Calculated properties

Task: estimate the r2SCAN result for a Si dangling bond (backed by two Si and one Ge, a model of the Pb1 centre) near the interface of SiO2/Si0.5Ge0.5(001) strained to Si (1.0 Å into the Si0.5Ge0.5 from interface 1, total charge 0, reaction: Si-H → bare Si + H on a nearby anion) (remark: one path at one site in one model; only H's modes are counted, with one too many at the saddle; the same calculation in HSE06 missed its lab check).
Answer: ZPE(TS) − ZPE(initial state), H isotope 0.063 eV, zero-point vibrational energy (ZPVE) correction to the forward barrier height, deuterium case 0.044 eV, ZPE(transition state) − ZPE(final state) for hydrogen -0.032 eV, zero-point vibrational energy correction to the reverse activation barrier, deuterium isotope -0.023 eV, ΔE_ZPE (reaction, H) 0.094 eV and ZPE correction to ΔE_rxn with D in place of H 0.067 eV

Q: What does r2SCAN give for a Ge dangling bond back-bonded to three Ge atoms near the Al2O3/Ge(001) interface (0.6 Å into the Ge from interface 2, the lower (001) face of Ge against Al2O3, total charge +1, reaction: Ge-H → bare Ge + H in a nearby bond) (remark: one path at one site in one model; a carrier stays in the bands, so the reacting atoms have another charge; only H's modes are counted; not checked against measurements)?
A: The ZPE(TS) − ZPE(initial state), H isotope is -0.073 eV, the zero-point vibrational energy (ZPVE) correction to the forward barrier height, deuterium case is -0.052 eV, the ZPE(transition state) − ZPE(final state) for hydrogen is -0.046 eV, the zero-point vibrational energy correction to the reverse activation barrier, deuterium isotope is -0.032 eV, the ΔE_ZPE (reaction, H) is -0.027 eV and the ZPE correction to ΔE_rxn with D in place of H is -0.019 eV.

Q: What does r2SCAN give for a regular Si-Si bond near the SiO2/Si0.75Ge0.25(001) interface with Si0.75Ge0.25 strained to Si (1.5 Å into the Si0.75Ge0.25 from interface 1, total charge +1, reaction: Si-H-Si → Si-Si + H on a nearby anion) (remark: one path at one site in one model; only H's modes are counted; not checked against measurements)?
A: The ZPE(TS) − ZPE(initial state), H isotope is -0.090 eV, the zero-point vibrational energy (ZPVE) correction to the forward barrier height, deuterium case is -0.064 eV, the ZPE(transition state) − ZPE(final state) for hydrogen is -0.164 eV, the zero-point vibrational energy correction to the reverse activation barrier, deuterium isotope is -0.116 eV, the ΔE_ZPE (reaction, H) is 0.074 eV and the ZPE correction to ΔE_rxn with D in place of H is 0.052 eV.

Q: What does r2SCAN give for a Ga dangling bond (backed by two As and one O) near the interface of Al2O3 on cation-terminated In0.5Ga0.5As(001) (0.5 Å into the In0.5Ga0.5As from interface 2, the lower cation-terminated (001) face of In0.5Ga0.5As against Al2O3, total charge -1, reaction: Ga-H + H in a bond of the channel → bare Ga + H2) (remark: one path at one site in one model; the bonds that change differ from those named; only H's modes are counted; not checked against measurements)?
A: The ZPE(TS) − ZPE(initial state), H isotope is -0.095 eV, the zero-point vibrational energy (ZPVE) correction to the forward barrier height, deuterium case is -0.067 eV, the ZPE(transition state) − ZPE(final state) for hydrogen is -0.095 eV, the zero-point vibrational energy correction to the reverse activation barrier, deuterium isotope is -0.067 eV, the ΔE_ZPE (reaction, H) is 0.000 eV and the ZPE correction to ΔE_rxn with D in place of H is 0.000 eV.

Task: estimate the r2SCAN+rVV10 result for an O dangling bond backed by a single Al near the interface of amorphous Al2O3 deposited on monolayer WSe2 (1.1 Å into the amorphous Al2O3 from interface 2, total charge 0, reaction: O-H → bare O + H on a nearby anion) (remark: one path at one site in one model; only H's modes are counted, with one too many at the saddle; not checked against measurements).
Answer: ZPE(TS) − ZPE(initial state), H isotope -0.106 eV, zero-point vibrational energy (ZPVE) correction to the forward barrier height, deuterium case -0.075 eV, ZPE(transition state) − ZPE(final state) for hydrogen -0.086 eV, zero-point vibrational energy correction to the reverse activation barrier, deuterium isotope -0.061 eV, ΔE_ZPE (reaction, H) -0.019 eV and ZPE correction to ΔE_rxn with D in place of H -0.014 eV

Q: What does r2SCAN give for a regular Si-N bond near the interface of nitrided SiO2 on the polar faces of 4H-SiC (1.2 Å into the 4H-SiC from interface 2, the C face, (000-1), of 4H-SiC against nitrided SiO2, total charge 0, reaction: among the atoms of Si-N + H2O, a step that breaks O-H and forms N-H and Si-O) (remark: one path at one site in one model; a more direct path may be much lower; only H's modes are counted; not checked against measurements)?
A: The ZPE(TS) − ZPE(initial state), H isotope is -0.146 eV, the zero-point vibrational energy (ZPVE) correction to the forward barrier height, deuterium case is -0.103 eV, the ZPE(transition state) − ZPE(final state) for hydrogen is -0.146 eV, the zero-point vibrational energy correction to the reverse activation barrier, deuterium isotope is -0.103 eV, the ΔE_ZPE (reaction, H) is 0.000 eV and the ZPE correction to ΔE_rxn with D in place of H is 0.000 eV.

Q: What does r2SCAN+rVV10 give for a regular Hf–O bond near the a-HfO2/monolayer MoS2 interface (1.6 Å into the amorphous HfO2 from interface 1, total charge 0, reaction: Hf-O + H2 → Hf-H + H-O) (remark: one path at one site in one model; only H's modes are counted; not checked against measurements)?
A: The ZPE(TS) − ZPE(initial state), H isotope is -0.100 eV, the zero-point vibrational energy (ZPVE) correction to the forward barrier height, deuterium case is -0.071 eV, the ZPE(transition state) − ZPE(final state) for hydrogen is -0.092 eV, the zero-point vibrational energy correction to the reverse activation barrier, deuterium isotope is -0.065 eV, the ΔE_ZPE (reaction, H) is -0.008 eV and the ZPE correction to ΔE_rxn with D in place of H is -0.006 eV.

Q: What does r2SCAN give for regular network Si-O bond near the interface of a-SiO2 with an a-La2O3 overlayer (2.7 Å into the amorphous SiO2 from interface 1, total charge 0, reaction: among the atoms of Si-O + HF, a step that breaks La-F, La-O, La-O, La-O, La-F, O-Si and O-H and forms La-O, La-O, La-O, La-O, La-H, O-H and Si-F) (remark: one path at one site in one model; a more direct path may be much lower; may include a change elsewhere in the stack; the top is that of the reactants' approach, before the bond breaks; only H's modes are counted, with one too many at the saddle; not checked against measurements)?
A: The ZPE(TS) − ZPE(initial state), H isotope is 0.000 eV, the zero-point vibrational energy (ZPVE) correction to the forward barrier height, deuterium case is 0.000 eV, the ZPE(transition state) − ZPE(final state) for hydrogen is -0.002 eV, the zero-point vibrational energy correction to the reverse activation barrier, deuterium isotope is -0.002 eV, the ΔE_ZPE (reaction, H) is 0.002 eV and the ZPE correction to ΔE_rxn with D in place of H is 0.002 eV.